Calculated properties

Al (#225), vacancy-trapped helium, He coordinated by 12 Al, vacancy formation energy included, referenced to He gas by DFT (r2SCAN) (remark: not checked against measurements) -> E_sol (no ZPE) 1.92 eV, ZPE-corrected solution energy 1.99 eV
Ti2N (P42/mnm), Bi on Ti's site by optB86b-vdW on r2SCAN geometries (remark: not checked against measurements) -> heat of solution of bismuth (references: bulk Bi and bulk Ti) 5.34 eV
TiSi2 (#63), Mo dopant on a Si site (Mo_Si), lowest-energy inequivalent site, rich limits bounded by the elemental phases or spontaneous vacancy formation, competing compounds not considered by optB86b-vdW on r2SCAN geometries (remark: not checked against measurements) -> Mo impurity formation energy in the Ti-rich limit, referenced to bulk Mo 0.51 eV, Mo impurity formation energy in the Si-rich limit, referenced to bulk Mo 1.35 eV
TiSi2O6 (amorphous), one He atom, most stable site in a single supercell, center 2.98 Å from the nearest unperturbed host atom, shortest guest–host distance d(He–O) = 2.98 Å by r2SCAN on r2SCAN+rVV10 geometries (remark: not checked against measurements; a learned potential made the glass) -> gas insertion energy E_ins (w.r.t. the free gas, negative for binding) 0.00 eV
MoSi2 (#139), La dopant on a Mo site (La_Mo) by RPBE on r2SCAN geometries (remark: not checked against measurements; may not be converged with the cell's size) -> heat of solution of lanthanum (references: bulk La and bulk Mo) 6.40 eV
ZrSi2 (Cmcm), Au on Zr's site by RPBE on r2SCAN geometries (remark: not checked against measurements) -> heat of solution of gold (references: bulk Au and bulk Zr) 3.80 eV
ZrN (#225), S interstitial defect (S_i), ground-state site, S displaces host N from its site, 6-fold Zr coordination, ejected N off the lattice, S from gaseous S2 by PBEsol on rescaled r2SCAN geometries (remark: not checked against measurements; the lowest interstitial has a host atom off its site, which may take a high barrier to reach; in the undisturbed crystal it would dissolve less, bind to vacancies much more strongly and perhaps move faster; the small cell strains the interstitial, raising its energy) -> E_sol (no ZPE) 4.60 eV, impurity solution energy after r2SCAN zero-point correction 4.66 eV
RuSi (Pm-3m), Li on Si's site by DFT (r2SCAN) (remark: not checked against measurements; may not be converged with the cell's size) -> heat of solution of lithium (references: bulk Li and bulk Si) -0.95 eV
Mo3Si (#223), helium trapped by the silicon vacancy, He, CN = 2 Mo + 4 Si, one Mo atom relocated from its own site to an Si site, E_sol including vacancy formation, vs He gas and the pure element Si by r2SCAN+rVV10 on rescaled r2SCAN geometries (remark: not checked against measurements) -> E_sol (no ZPE) 6.21 eV, impurity solution energy after r2SCAN zero-point correction 6.31 eV
AlTi2C (#194), Hf dopant on a Ti site (Hf_Ti) by DFT (r2SCAN) (remark: not checked against measurements) -> heat of solution of hafnium (references: bulk Hf and bulk Ti) 0.28 eV
AlOs (#221), iodine trapped by the aluminum vacancy, I neighbouring 8 Os and 6 Al, vacancy creation included, I from HI precursor giving off H2, Al removed to its elemental phase by RPBE on rescaled r2SCAN geometries (remark: not checked against measurements) -> E_sol (no ZPE) 5.03 eV, impurity solution energy after r2SCAN zero-point correction 5.06 eV
Al2Au (#225), Ca dopant on an Al site (Ca_Al) by DFT (r2SCAN) (remark: not checked against measurements; may not be converged with the cell's size) -> heat of solution of calcium (references: bulk Ca and bulk Al) 0.81 eV
RuAl (Pm-3m), Cr on Al's site, rich limits set by the pure elements or spontaneous vacancies, ignoring other compounds by RPBE on r2SCAN geometries (remark: not checked against measurements) -> Cr impurity formation energy in the Ru-rich limit, referenced to bulk Cr -0.11 eV, Cr impurity formation energy in the Al-rich limit, referenced to bulk Cr 1.16 eV
Ni2Si (#62), Be interstitial defect (Be_i) by RPBE on r2SCAN geometries (remark: not checked against measurements) -> Be defect formation energy (reference: elemental bulk Be) 1.96 eV
Ta4N3 (#139), Ru dopant on a Ta site (Ru_Ta), ordered-vacancy NaCl-type structure, most stable of the symmetry-inequivalent sites by DFT (r2SCAN) (remark: not checked against measurements; the ideal crystal is unstable in this method) -> heat of solution of ruthenium (references: bulk Ru and bulk Ta) 2.28 eV
Na2Si2O5 (amorphous), one triplet O2 molecule, most stable site in a single supercell, center 2.54 Å from the nearest unperturbed host atom, shortest guest–host distance d(O–Na) = 2.42 Å by PBE0-D3(BJ) on r2SCAN+rVV10 geometries (remark: not checked against measurements; a learned potential made the glass; the search can miss sites where the gas takes an electron or reacts) -> gas insertion energy E_ins (w.r.t. the free gas, negative for binding) 0.11 eV
NbB2 (#191), Si dopant on a B site (Si_B) by PBEsol on r2SCAN geometries (remark: not checked against measurements) -> heat of solution of silicon (references: bulk Si and bulk B) 3.08 eV
Al3O3N (amorphous), one triplet O2 molecule, most stable site in a single supercell, center 1.72 Å from the nearest unperturbed host atom, shortest guest–host distance d(O–Al) = 1.98 Å by r2SCAN+rVV10 (remark: not checked against measurements; a learned potential made the glass; bonds of the glass change; the search can miss sites where the gas takes an electron or reacts; the gas is partly an ion, which semilocal DFT favours; some of the gas's spin passes to the glass) -> gas insertion energy E_ins (w.r.t. the free gas, negative for binding) 1.76 eV, zero-point correction to the dissolution energy 0.06 eV
amorphous CaMgSi2O6 with one added Rh atom, q = 0, ensemble mean over amorphous models, lowest-energy site in each by HSE06 on r2SCAN geometries (remark: not checked against measurements; a learned potential made the glass) -> dissolution energy with respect to a free Rh atom -1.76 eV
La2Si2O7 (amorphous), one He atom, most stable site in a single supercell, center 2.43 Å from the nearest unperturbed host atom, shortest guest–host distance d(He–O) = 2.54 Å by PBE0-D3(BJ) on r2SCAN+rVV10 geometries (remark: not checked against measurements; a learned potential made the glass) -> gas insertion energy E_ins (w.r.t. the free gas, negative for binding) 0.10 eV
W2C (#162), Mg dopant on a W site (Mg_W), Δμi ≤ 0 and vacancy E_f ≥ 0 as the only bounds on the rich limits, no limits from other compounds by RPBE on r2SCAN geometries (remark: not checked against measurements) -> Mg impurity formation energy in the W-rich limit, referenced to bulk Mg 0.17 eV, Mg impurity formation energy in the C-rich limit, referenced to bulk Mg 0.12 eV
an extra Au atom in amorphous InGaZnO4, charge +3, Fermi level at mid-gap, mean over cells' lowest sites by DD-PBE0 on r2SCAN geometries (remark: not checked against measurements; a learned potential made the glass) -> dissolution energy with respect to a free Au atom -1.96 eV